thermal ALD of rhodium on Rh(100) with [RhCl(PF3)2]2 as the precursor and H2 as the co-reactant, doses: 10 Pa for 2 s then 100 Pa for 10 s, with 5 s purges by a mean-field microkinetic model on optB88-vdW//rev-vdW-DF2 (worse than guessing on published processes) (remark: this model missed its lab check; self-limited growth) => net growth per cycle of rhodium at a deposition temperature of 100 °C 0.26 atoms/nm², net growth per cycle of rhodium at a deposition temperature of 200 °C 2.6 atoms/nm²